| Formula | Space group | System | Functional | Remark | Result |
|---|---|---|---|---|---|
| In4AlAs3Sb2 | Cm | - | HSE06 | doubtful: it includes the strain energy of another functional's geometry | ΔHf -0.32 eV atom⁻¹ |
| IrNiSi | F-43m | gallium-on-silicon substitution, 1 in every 8 substituted | SOGGA | - | substitution energy E_sub 1.83 eV |
| Hf4S3Se5 | P3m1 | Sb substituting for Se (site 4 of 5), 1 in 20 | HSE06+D3(BJ) | doubtful: a missing or small moment may come from starting with too little spin, or none | calculated E_LUMO − E_HOMO 0.000 eV; total spin moment per cell 0.000 Bohr magnetons; largest on-site spin moment 0.000 Bohr magnetons |
| Pt5Al | C2/m | - | r2SCAN | - | calculated band-gap energy 0.00 eV |
| Mg2In3GaO8 | R-3m | lead-on-indium substitution, 1 in every 12 substituted | HSE06 | - | calculated largest energy gap near the Fermi level 2.017 eV; calculated E_LUMO − E_HOMO 0.611 eV; total spin moment per cell 1 Bohr magnetons; largest on-site spin moment 0.203 Bohr magnetons |
| Ti2FeIr | P4/mmm | - | PET-OMat-S (machine-learned potential) | - | elastic constant C44 69.36 GPa; Hill-averaged Poisson ratio 0.357; vL (polycrystal) 5.090 km/s; speed of sound (shear waves, polycrystal) 2.402 km/s; elastic Debye temperature θD 333.3 K |
| Sr3Lu4O9 | R3 | neutral lutetium-site vacancy (site 4 of 4), supercell size: 32 atoms | PBEsol | - | total spin moment per cell 3 Bohr magnetons; largest on-site spin moment 0.374 Bohr magnetons |
| Cu3SbS4 | Pmn21 | P substituting for S (site 2 of 3), 1 in 16 | LDA | - | density of states within about 0.4 eV of the Fermi energy 0.316 states/eV per atom |
| Rb2IrO2F4 | C2/m | - | PBEsol | - | magnetic moment per atom 0.11 μB per atom |
| CaIn2Ga2 | I4/mmm | - | PET-OMat-S (machine-learned potential) | without LO-TO splitting | ω_max(Γ) 224 1/cm |
| Ca6Ge2O | P21/c | sulfur-on-oxygen substitution, 1 in every 4 substituted | LDA | doubtful: it includes the strain energy of another functional's geometry | substitution energy E_sub 2.66 eV |
| Ca2Rh3CuSb4 | P-4m2 | - | PBEsol | - | density of states within about 0.4 eV of the Fermi energy 0.544 states/eV per atom |